Calculated properties

According to GGA-PBEsol, Sb replacing Ge (Sb$_{\mathrm{Ge}}$) in Si$_2$GeSn in R3m, rhombohedral (25% Sb doping, -2.4% biaxial strain in the (0001) plane) has a density of states within about 0.4 eV of the Fermi level of 0.189 states/eV per atom.
At the r²SCAN level, a (001) surface slab of LuS (ca. 11 Å thick) shows a work function of 2.56 eV.
At the GGA-PBE level, InAlO3 in C2/m shows an electron effective mass of 0.29 m_e.
At the r²SCAN level, a freestanding sheet of TaMoSe$_2$S$_2$ (remark: doubtful) shows a work function of 5.75 eV.
According to GGA-PBEsol, a (001)-oriented surface of rock-salt ScN in Fm$\bar{3}$m, cubic (11.2 Å thick layer) has a work function of 3.58 eV.
At the PET-OMAD-S (machine-learned potential) level, Al$_2$InGaTe$_4$ in I222, orthorhombic shows a formation energy of -0.21 eV/atom.
According to GGA-PBE, a (010)-oriented surface of SiGe in Imm2, orthorhombic (11.9 Å thick hydrogen-passivated film) has an electron affinity of 3.48 eV.
At the PBE+D3(BJ) level, a freestanding sheet of Ga$_6$Se$_3$Te$_2$S (remark: doubtful) shows an ionization potential of 5.77 eV.
According to GGA-PBE, a (11$\bar{2}$0)-oriented surface of GeSi$_3$ in R3m, rhombohedral (3.9 Å thick hydrogen-passivated film) (remark: doubtful: it includes the strain energy of another functional's geometry) has a surface energy relative to the bulk and H2 molecules of 0.075 J/m².
According to PET-OMat-S (machine-learned potential), a neutral Ti-on-Hf antisite (Ti$_{\mathrm{Hf}}$) (site 2 of 2) in Hf$_2$ZrTiN$_4$ in R3m, rhombohedral (pure-element reservoirs, 32-atom supercell) has a formation energy of 0.16 eV.
According to GGA-PBEsol, a neutral Mg vacancy (6-fold site) in Mg4ZrTiO8 in C2/m (28-atom cell) has a calculated widest gap near the Fermi level of 2.123 eV and a calculated gap between filled and empty levels of 0.344 eV.
At the r²SCAN level, Ag$_2$S in P4$_3$2$_1$2, tetragonal shows a lattice constant a of 4.501 Å, a lattice constant c of 11.93 Å, a density of 6.812 g/cm³, a mean distance to the nearest neighbour of 2.531 Å and a shortest distance between two atoms of 2.531 Å. When Ag2S (P21/c) is measured, the density is 7.3 g/cm³ (293 to 298 K).